P-toluidine adsorbed on methylated amorphous SiO₂ with 2.8 × 10¹⁴ Si-CH₃/cm² and 1.4 × 10¹⁴ OH/cm² (SiOCH model) (lateral cell area: 1.45 nm²) was studied in transition-state theory on rev-vdW-DF2//r2SCAN+rVV10 (remark: not checked against measurements; one patch of a glass that a learned potential made; the slab may have a lower form), where its Arrhenius activation energy of molecular desorption at 250 °C equals 0.89 eV, its lg(k_des/s⁻¹), molecular desorption, T = 150 °C equals 7.7, its lg(k_des/s⁻¹), molecular desorption, T = 250 °C equals 9.8, its lg(k_des/s⁻¹), molecular desorption, T = 350 °C equals 11.1 and its lg(k_des/s⁻¹), molecular desorption, T = 450 °C equals 12.1.

C6H6 adsorbed on amorphous Al2O3 with 7.2 OH per nm² (1.11 nm² cell) was studied in transition-state theory on HSE06-D3(BJ)//r2SCAN+rVV10 (remark: not checked against measurements; includes a surface proton's move; one patch of a glass that a learned potential made; the slab has a lower form), where its Arrhenius activation energy of molecular desorption at 250 °C equals 0.69 eV, its lg(k_des/s⁻¹), molecular desorption, T = 150 °C equals 7.0, its lg(k_des/s⁻¹), molecular desorption, T = 250 °C equals 8.5, its lg(k_des/s⁻¹), molecular desorption, T = 350 °C equals 9.6 and its lg(k_des/s⁻¹), molecular desorption, T = 450 °C equals 10.3.

Within transition-state theory on r2SCAN+rVV10, (cyclopentadienyl)tris(dimethylamido)hafnium adsorbed on bare W(110) (1.13 nm² cell) (remark: crowded by its periodic images; the adsorbed molecule has a nearly broken bond) is found to have an Arrhenius activation energy of molecular desorption at 250 °C of 4.24 eV, a log10 of the prefactor of molecular desorption in s⁻¹ at 250 °C of 21.7, a lg(k_des/s⁻¹), molecular desorption, T = 150 °C of -28.9, a lg(k_des/s⁻¹), molecular desorption, T = 250 °C of -19.2, a lg(k_des/s⁻¹), molecular desorption, T = 350 °C of -12.6 and a lg(k_des/s⁻¹), molecular desorption, T = 450 °C of -7.9.

Within transition-state theory on HSE06-D3(BJ)//r2SCAN+rVV10, tricarbonyl(trimethylenemethane)ruthenium adsorbed on a full inhibitor layer of hexafluoroacetylacetone (enol) (bound by Hhfac + NH2* → C5HO2F6* + NH3; 1.7 per nm²), less one molecule per cell, on amorphous Si3N4 with 4.3 NH2 and 4.3 NH per nm² (1.16 nm² cell) (remark: not checked against measurements; one patch of a glass that a learned potential made; the slab has a lower form; with estimated vibrations) is found to have an Arrhenius activation energy of molecular desorption at 250 °C of 0.71 eV, a lg(k_des/s⁻¹), molecular desorption, T = 150 °C of 9.1, a lg(k_des/s⁻¹), molecular desorption, T = 250 °C of 10.8 and a lg(k_des/s⁻¹), molecular desorption, T = 350 °C of 11.8.

Within transition-state theory on optB88-vdW//r2SCAN+rVV10, Mo(C6H6)2 adsorbed on pristine Ru(0001) (lateral cell area: 1.01 nm²) (remark: not checked against measurements; a structure isn't fully relaxed; crowded by its periodic images; the adsorbed molecule has a nearly broken bond) is found to have an Arrhenius activation energy of molecular desorption at 250 °C of 3.82 eV, a lg(k_des/s⁻¹), molecular desorption, T = 150 °C of -28.2, a lg(k_des/s⁻¹), molecular desorption, T = 250 °C of -19.4, a lg(k_des/s⁻¹), molecular desorption, T = 350 °C of -13.6 and a lg(k_des/s⁻¹), molecular desorption, T = 450 °C of -9.3.

Within transition-state theory on r2SCAN+rVV10, HfI4 adsorbed on a full inhibitor layer of butylphosphonic acid (bound by BuPO3H2 + OH* → PC4H10O3* + H2O; 3.3 per nm²) on amorphous HfO2 with 6.7 OH per nm² (1.19 nm² cell) (remark: not checked against measurements; one patch of a glass that a learned potential made; with estimated vibrations) is found to have an Arrhenius activation energy of molecular desorption at 250 °C of 0.50 eV, a log10 of the prefactor of molecular desorption in s⁻¹ at 250 °C of 17.8, a lg(k_des/s⁻¹), molecular desorption, T = 150 °C of 11.8 and a lg(k_des/s⁻¹), molecular desorption, T = 250 °C of 13.0.

MoO2Cl2 adsorbed on bare TiN(100) (1.16 nm² cell) was studied in transition-state theory on r2SCAN+rVV10 (remark: not checked against measurements), where its Arrhenius activation energy of molecular desorption at 250 °C equals 4.77 eV, its log10 of the prefactor of molecular desorption in s⁻¹ at 250 °C equals 18.8, its lg(k_des/s⁻¹), molecular desorption, T = 150 °C equals -38.0, its lg(k_des/s⁻¹), molecular desorption, T = 250 °C equals -27.1, its lg(k_des/s⁻¹), molecular desorption, T = 350 °C equals -19.8 and its lg(k_des/s⁻¹), molecular desorption, T = 450 °C equals -14.5.

Within transition-state theory on rev-vdW-DF2//r2SCAN+rVV10, MoO2Cl2 adsorbed on a full inhibitor layer of N,N-dimethylaniline (bound by PhNMe2 → C8H10N* + ½ H2; 2.0 per nm²) on pristine Mo(110) (lateral cell area: 1.54 nm²) (remark: not checked against measurements; with estimated vibrations) is found to have an Arrhenius activation energy of molecular desorption at 400 °C of 2.53 eV, a lg(k_des/s⁻¹), molecular desorption, T = 250 °C of -6.3, a lg(k_des/s⁻¹), molecular desorption, T = 400 °C of -0.8 and a lg(k_des/s⁻¹), molecular desorption, T = 550 °C of 2.7.